Simulation summary

clean Si(001)-(2×1) surface, band of the wag of PH2 bonded to Si (one mode per cell) at the reacting site after the step PH3(g) → PH2* + H* (at the two atoms of one dimer (bare Si and bare C)), cell area 2.4 nm² by GGA-PBEsol (remark: the product may have lower forms) -> wave number (harmonic) 611 1/cm
amorphous In-Ga-Zn oxide (In:Ga:Zn = 2:1:2), In atom (bonded to 5 O; 3.67 Å from the defect) at an O vacancy (charge +2; the missing O was bonded to 1 Ga and 3 Zn; nearest metals Ga at 1.8 Å, Zn at 2.0 Å, Zn at 2.2 Å, Zn at 2.7 Å and In at 3.6 Å) by r²SCAN (remark: such values missed their lab check, which had only other elements; a learned potential made the glass) -> C_Q (e²qQ/h) of ¹¹⁵In 215 MHz, η_Q 0.84
amorphous InGaZnO4, O atom (bonded to 1 In, 1 Ga and 2 Zn; 3.32 Å from the defect) at an O vacancy holding one H (charge -1; as H on metal; the missing O was bonded to 1 In, 1 Ga and 1 Zn; nearest metals Ga at 1.8 Å, Zn at 2.1 Å, In at 2.6 Å, Zn at 2.7 Å and Zn at 3.3 Å) by HSE06 on r2SCAN geometries (remark: such values missed their lab check; a learned potential made the glass; it may ionize in a larger cell; metals trap two of the electrons, and in HSE06 such forms are almost never as stable as charge +1; includes a lasting rearrangement of the glass; the sign means little, as η is near 1) -> ¹⁷O C_Q -1.53 MHz
reaction N2H4* + Br* → NH2NH* + HBr* on the Mo(321) surface by rev-vdW-DF2 (remark: not checked against measurements) -> ΔE_r (each adsorbed species calculated separately) 1.59 eV
polar orthorhombic (Pca21) Hf0.5Zr0.5O2, (111) film at +3% biaxial strain, one quasi-random Hf16Zr16O64 cell, uniform polarization reversal with the polar and spacer layers swapping roles by r²SCAN (remark: not checked against measurements; another path to the same state is lower) -> ferroelectric switching energy barrier 29.7 meV per formula unit
chlorinated rutile TiO2(110), with 2.6 terminal Cl and 2.6 bridging Cl per nm², surface Ti atom (bonded to 5 O and Cl; 2.5 Å below the surface's top heavy atom; one of 7 alike) by r2SCAN ΔSCF on r2SCAN+rVV10 geometries (remark: its lab check passed, but had no case like this; the substrate's Ti line converged slowly; less sure for a transition metal in a compound) -> E_B(Ti 2p3/2) − E_B(substrate Ti 2p3/2) -0.16 eV, initial-state part of BE(Ti 2p3/2) − BE(substrate Ti 2p3/2) -0.27 eV, final-state relaxation term in BE(Ti 2p3/2) − BE(substrate Ti 2p3/2) 0.11 eV
the aqueous reaction CH3C(O)OOH + Ge(GeH3)3(SiH2OH) → CH3COOH + Ge(GeH3)3(OSiH2OH), undissociated molecules at 1 mol/L in pure water, no explicit solvent by ωB97M-V/SMD//B3LYP-D4 (remark: checked against only a few measurements) -> free-energy change ΔG from reactants to products at 25 °C -443.7 kJ mol⁻¹, E_el(products) − E_el(reactants) -450.2 kJ mol⁻¹
gaseous CBrI, name: bromoiodomethylene by CCSD(T)//ωB97X-D3(BJ) -> IP_vert 9.06 eV, adiabatic IE 8.47 eV
a-GaZnO (Ga:Zn = 5:1), O atom (neighbours Ga at 1.81 Å (which has 3 O), Ga at 1.88 Å (4 O), Ga at 1.97 Å (5 O); 1.96 Å from the defect) at an O vacancy holding one H (charge 0; as H on metal; the missing O was bonded to 3 Ga; nearest metals Ga at 1.6 Å, Ga at 1.7 Å, Ga at 1.9 Å, Zn at 3.2 Å and Ga at 3.3 Å) by LAK on r2SCAN geometries (remark: a learned potential made the glass; this form is never the stable one in HSE06) -> s contribution to the local spin moment in the PAW sphere 0.005 electrons, atomic p spin population (PAW sphere) 0.082 electrons
aqueous [Cu(C2H4N4)(OH)(H2O)3]⁺, square pyramidal, doublet, ligand bound by 1 ring N, protonated at ring N; ligand, in any protonation state: 3-amino-1,2,4-triazole by ωB97M-V/SMD//B3LYP-D4 with no outer waters -> HOMO level -8.947 eV, E(LUMO) (may correspond to a diffuse state) -0.278 eV, implicit solvation energy -290.0 kJ mol⁻¹, electric dipole moment with respect to the center of mass 4.81 D
nickel disilicide, densely packed step exposing a triangular microfacet (step B) on the (111) facet, fluorite structure, unreconstructed, terrace ending in a whole Si-Ni-Si layer, one layer high, from the vicinal (221) surface with terraces 11.0 Å wide, second lowest-energy edge termination in PBEsol at midway chemical potentials, whose least coordinated atom is Ni with 4 neighbours, with 1 fewer Si atom per period than the crystal and its terraces would have by RPBE on rescaled PBEsol geometries (remark: the same calculation in r2SCAN+rVV10 missed its lab check) -> step formation energy per period at chemical potentials midway between the elemental limits 539 meV, step energy per unit length at chemical potentials midway between the pure-element limits 139.1 meV/Å, step formation energy per period in the Ni-rich limit (μ_Ni of pure Ni) 304 meV, step formation energy per period in the Si-rich limit (μ_Si of pure Si) 773 meV
OH-terminated amorphous Al2O3 (7.2 OH nm⁻²), reaction O-H* + GaMe3 → O-GaMe2* + CH4 (GaMe3 = trimethylgallium) at a full inhibitor layer of aniline (bound by aniline + OH* → C6H6N* + H2O; 4.5 per nm²), less one molecule per cell,, 1.11 nm² supercell by HSE06-D3(BJ)//r2SCAN+rVV10 (remark: not checked against measurements; one patch of a glass that a learned potential made; the slab has a lower form) -> energy change of reaction from isolated reactants to adsorbed products -1.12 eV, reaction energy from the separated reactants to the separated products -0.92 eV
CH3C(C)CHC(CH)CH3* → CH3C(C)CHC(C)CH3* + H* on Ru(0001) by rev-vdW-DF2 -> length of the breaking C-H bond in the transition state 1.56 Å, magnitude of the imaginary frequency at the transition state in the rigid-slab approximation 778 1/cm, Bader charge on the adsorbate in the transition state (net) -0.94 e, E_ZPE(TS) − E_ZPE(IS) -0.10 eV
gaseous GeH2(NMe3)⁻, doublet, in loosely held pieces, anion of: dihydrido(trimethylamine)germanium by ωB97X-D3(BJ) -> Hirshfeld charge on Ge -0.56 e, Hirshfeld spin population ρ_spin(Ge) 0.91
gas-phase dissociative ionization e⁻ + P(NMe2) → P + NMe2⁺ + 2 e⁻ by CCSD(T)//ωB97X-D3(BJ) (remark: not checked against measurements; spin-contaminated; a ground state's spin is unsure; the ion is taken intact, though it has a lower isomer) -> thermochemical threshold at 0 K 11.71 eV
gas-phase reaction Si(NH2)2(NMe2)2 → Si(NH2)2(NMe2) + NMe2 by a collision-limit estimate on ωB97M(2)//PBE0-D3(BJ) (remark: not checked against measurements) -> log₁₀ of the upper-bound high-pressure-limit rate coefficient in s⁻¹ at 200 °C -25.4, log₁₀ of the upper-bound high-pressure-limit rate coefficient in s⁻¹ at 300 °C -17.3, log₁₀ of the upper-bound high-pressure-limit rate coefficient in s⁻¹ at 400 °C -11.7